Ca2Ga3HfPt4 in P-4m2, #115, Hf_i^0 center, pure-element reservoirs, 30-atom supercell / r²SCAN+SOC (remark: doubtful: it includes the strain energy of another functional's geometry) / defect formation energy 2.63 eV
S8Sn2TiV in C2/m, #12, Sn_i^0 center, pure-element reservoirs, 24-atom supercell / SevenNet-0 (machine-learned potential) / defect formation energy -0.21 eV